Within r2SCAN, Cu13NiO8 (space group Cm) is found to have a formation enthalpy of -0.48 eV/atom.

Cd₂PCl (space group No. 122) was studied in r2SCAN, where its formation enthalpy equals -0.59 eV/atom.

TlRhGeS₄ (space group No. 148) was studied in r2SCAN, where its formation enthalpy equals -0.50 eV/atom.

Within r2SCAN+U, Mn₂Cr₅SbO₁₂ (space group No. 164) is found to have a formation enthalpy of -2.20 eV/atom.